compound, system, theory, remark, change in initial-state Si 2p binding energy caused by the defect at one atom 0.0 Å from its centre [eV], mean initial-state Si 2p core-level shift (CLS) in binding energy due to the defect for 3 atoms at 2.4 Å from its centre [eV], mean initial-state O 1s core-level shift (CLS) in binding energy due to the defect for 2 atoms at 3.4 Å from its centre [eV], mean initial-state Si 2p core-level shift (CLS) in binding energy due to the defect for 2 atoms at 3.4 Å from its centre [eV], change in initial-state O 1s binding energy caused by the defect at one atom 3.7 Å from its centre [eV], mean initial-state Si 2p core-level shift (CLS) in binding energy due to the defect for 2 atoms at 3.8 Å from its centre [eV]
SiO2 on Si(001) under 1.5% biaxial tension, "Si dangling bond (backed by three Si) (charge 0; spin moment 1 μB; 0.9 Å into the Si from the interface; nearest its centre are Si at 0.0 Å, Si at 2.4 Å and Si at 2.4 Å) in a stack", PBEsol on HSE06 geometries, atoms' shifts narrowly missed their lab check; one small model of the interface, 0.26, 0.05, 0.01, 0.03, 0.02, 0.01